Simulation summary

Within TPSS, TaSi2C3 (Cm) is found to have a density of states within about 0.4 eV of the Fermi level of 0.269 states/eV per atom. InZn7Ca2 (P-4m2) was studied in LDA, where its density of states within about 0.4 eV of the Fermi level equals 0.439 states/eV per atom. Within OFR2, Ni2Zr5 (P-1) is found to have a density of states within about 0.4 eV of the Fermi level of 1.153 states/eV per atom. Within r²SCAN, a substitutional Al impurity at the Fe site in AuFe4Zr (F-43m) (substitution level 1/16) is found to have a density of states within about 0.4 eV of the Fermi level of 0.677 states/eV per atom, a spin polarisation near the Fermi level of -37.01 %, a net spin moment of the cell of 34.07 μB and a largest spin moment on one atom of 2.674 μB. Within WC, VZrB4 (P6/mmm) is found to have a density of states within about 0.4 eV of the Fermi level of 0.343 states/eV per atom. Within HSE06, a neutral Ni-on-Ti antisite defect (next to 5 Ge) in Ni3NbTi4Ge4 (Pm) (cell size N_atoms = 24) is found to have a density of states within about 0.4 eV of the Fermi level of 0.492 states/eV per atom. NbS (P3m1) was studied in r2SCAN+SOC, where its density of states within about 0.4 eV of the Fermi level equals 0.575 states/eV per atom. Within PBEsol, a neutral Ca-on-Mg antisite defect (14-fold site) in Al4Mg8Ca (C2/m) (cell size N_atoms = 26) is found to have a density of states within about 0.4 eV of the Fermi level of 0.425 states/eV per atom. Within r²SCAN, Ti substituting for Zr (site 2 of 2) in ScHfZr2 (Pnma) (1 in 16) is found to have a density of states within about 0.4 eV of the Fermi level of 0.937 states/eV per atom. Within r²SCAN, In6Ag7 (R-3m) (remark: doubtful) is found to have a density of states within about 0.4 eV of the Fermi level of 0.328 states/eV per atom. Within HSE06, a substitutional Ba impurity at the La site in CuPdLaCa (Amm2) (substitution level 1/6) is found to have a density of states within about 0.4 eV of the Fermi level of 0.546 states/eV per atom. Within MS-B86bl, a substitutional Br impurity at the O site (site 1 of 3) in Fe3YBa2O8 (P4/mmm) (12.5% Br-doped) (remark: not the ground state) is found to have a density of states within about 0.4 eV of the Fermi level of 0.159 states/eV per atom, a spin polarisation near the Fermi level of -55.93 %, a net spin moment of the cell of 13.72 μB and a largest spin moment on one atom of 3.986 μB. Within r²SCAN, Ni7RuSi12 (C222) is found to have a density of states within about 0.4 eV of the Fermi level of 0.388 states/eV per atom. Within PBEsol, neutral interstitial Sb in Sc5Sb4Se (Immm) (cell size N_atoms = 30) is found to have a density of states within about 0.4 eV of the Fermi level of 0.327 states/eV per atom. Within HISS, the neutral Ge vacancy (4-fold site) in GeS (Amm2) (cell size N_atoms = 24) is found to have a density of states within about 0.4 eV of the Fermi level of 0.171 states/eV per atom. A substitutional Li impurity at the Sc site in Heusler GaNi2Sc (substitution level 1/8) was studied in r²SCAN, where its density of states within about 0.4 eV of the Fermi level equals 0.643 states/eV per atom. VNbHf4Ge4 (P4/m) was studied in LDA, where its density of states within about 0.4 eV of the Fermi level equals 0.577 states/eV per atom. Within r2SCAN+SOC, CuPt3CaBa (R3m) is found to have a density of states within about 0.4 eV of the Fermi level of 0.454 states/eV per atom and an energy of mixing from Ca2Pt3Cu and Ba2Pt3Cu in the R-3m structure of 44.81 meV/atom. A substitutional Cu impurity at the Ru site (site 1 of 4) in Ir3Ru7 (P-6m2) (14.3% Cu-doped) was studied in PBEsol, where its density of states within about 0.4 eV of the Fermi level equals 0.902 states/eV per atom. Within r²SCAN, La3Sr3Si4 (C2) is found to have a density of states within about 0.4 eV of the Fermi level of 0.593 states/eV per atom. Within HSE06, AuCu5Ga2 (I4/mmm) is found to have a density of states within about 0.4 eV of the Fermi level of 0.239 states/eV per atom. Within MS0, a substitutional Au impurity at the Ru site in RuLaSi2 (P21/m) (substitution level 1/8) is found to have a density of states within about 0.4 eV of the Fermi level of 0.373 states/eV per atom. A neutral Ag vacancy (8-fold site) in FeAg3F7 (Cmmm) (33-atom cell) was studied in HSE06 (remark: not the ground state), where its density of states within about 0.4 eV of the Fermi level equals 0.147 states/eV per atom, its spin polarisation near the Fermi level equals 99.93 %, its net spin moment of the cell equals 11 μB and its largest spin moment on one atom equals 4.254 μB. Zr2HfBa3P6 (C2/m) was studied in vdW-DF3-opt1, where its density of states within about 0.4 eV of the Fermi level equals 0.227 states/eV per atom and its energy of mixing from BaZrP2 and BaHfP2 in the R-3m structure equals 0.436 meV/atom. Within r²SCAN, a substitutional B impurity at the C site in Ta2TiC2 (C2/c) (substitution level 1/12) is found to have a density of states within about 0.4 eV of the Fermi level of 0.476 states/eV per atom. Within HSE06, BaMg2AuSi (I4mm) is found to have a density of states within about 0.4 eV of the Fermi level of 0.351 states/eV per atom. Within r2SCAN+SOC, neutral interstitial H in AgAuCa6 (I4/mmm) (cell size N_atoms = 32) is found to have a density of states within about 0.4 eV of the Fermi level of 0.798 states/eV per atom. Within r²SCAN, a neutral Ta-on-Ti antisite defect (site 1 of 2) in Ru6NbTa2Ti3 (I4/mmm) (cell size N_atoms = 24) is found to have a density of states within about 0.4 eV of the Fermi level of 1.109 states/eV per atom. Within vdW-DF-cx, Mo3NbS7Se (Pm) (remark: doubtful) is found to have a density of states within about 0.4 eV of the Fermi level of 0.277 states/eV per atom. Within r²SCAN, CoPtNi2Al4 (I4/mmm) is found to have a density of states within about 0.4 eV of the Fermi level of 0.340 states/eV per atom, a spin polarisation near the Fermi level of -6.53 % and a largest spin moment on one atom of 1.347 μB. Within PBEsol+SOC, neutral interstitial Sr in Rh2SrO6 (P-31m) (cell size N_atoms = 27) is found to have a density of states within about 0.4 eV of the Fermi level of 0.705 states/eV per atom, a net spin moment of the cell of 5.913 μB, a largest spin moment on one atom of 0.568 μB and a largest orbital moment on one atom, in size of 0.048 μB. Within optB88-vdW, Ru2LaGeN (Cmcm) is found to have a density of states within about 0.4 eV of the Fermi level of 0.526 states/eV per atom.